Si(110)/SiO2 interface, Si dangling bond (backed by three Si, a centre of the Pb family) near the interface, Si side of interface 2, d = 0.9 Å; HSE06 (remark: one site in one model; this method failed its lab check); transition level above valence band of Si (+1/0): 0.16 eV; transition level below conduction band of Si (+1/0): 0.97 eV; transition level above valence band of amorphous SiO2 (+1/0): 3.75 eV; transition level below conduction band of amorphous SiO2 (+1/0): 3.72 eV; transition level above valence band of Si (0/-1): 1.13 eV; transition level below conduction band of Si (0/-1): 0.00 eV